With CHGNet 0.3.0 (machine-learned potential), we obtain for hexagonal titanium(II) oxide (P$\bar{6}$m2) (remark: without LO-TO splitting) a highest zone-center phonon frequency of 304 cm⁻¹.
Calculations on triclinic In$_5$SnSb$_3$Te (P1) ([010] axis strained uniaxially by -2.4%) with r2SCAN yield a lowest optical phonon at the zone centre (negative if imaginary) of 46.65 cm⁻¹.
With HSEsol, we obtain for L12 Mn$_3$Ge (remark: doubtful) a volume of 16.1 Å³ per atom.
With MS0, we obtain for TaW2MoSi8 (Cmmm) a volume of 13.6 Å³ per atom.
Calculations on cubic Sr$_2$GaNbO$_6$ (Fm$\bar{3}$m) with r2SCAN yield a formation energy of -2.98 eV per atom.
With HSE06, we obtain for trigonal HfW$_2$C$_3$ (P$\bar{3}$m1) a density of states within about 0.2 eV of the Fermi level of 0.395 states/eV per atom.
With PBEsol, we obtain for cubic Mn$_3$Rh (Pm$\bar{3}$m) (remark: doubtful: a missing or small moment may come from starting with too little spin, or none) a formation energy of 0.00 eV per atom.
Calculations on tetragonal tripotassium vanadate (I$\bar{4}$2m) (under biaxial strain of +2% in the (001) plane, other dimensions fixed) with LDA yield a calculated band gap of 3.36 eV.
With PET-MAD-S 1.6 (machine-learned potential), we obtain for monoclinic Cu$_2$CdSiSe$_2$Te$_2$ (C2) a volume of 25.1 Å³ per atom.
Calculations on cubic TiPtCu$_4$ (F$\bar{4}$3m) with HSE12 yield a calculated band gap of 0.00 eV.
Calculations on SrPdSb (P-6m2) (+3% uniaxial strain along [1-100]) with PET-OMAD-S (machine-learned potential) yield a lowest optical phonon at the zone centre (negative if imaginary) of 75.38 cm⁻¹.
Calculations on rhombohedral ScNaSSe (R3m) with r2SCANh yield a calculated band gap of 2.61 eV.
With HSE06, we obtain for hexagonal LiSrP (P$\bar{6}$m2) a lowest optical phonon at the zone centre (negative if imaginary) of 131.1 cm⁻¹.
Calculations on CrNi2Ag (P4/mmm) (at 2.5 GPa) with LDA yield a density of states within about 0.2 eV of the Fermi level of 0.877 states/eV per atom and a mean Fermi velocity of 3.378 10⁵ m/s.
Calculations on orthorhombic BeSnPAs (I2$_1$2$_1$2$_1$) with PBEsol yield a mean electron effective mass of 0.30 electron masses.
Calculations on monoclinic Ta$_5$Ru (C2/m) with r2SCAN+D3(BJ)+SOC yield a formation energy of -0.23 eV per atom.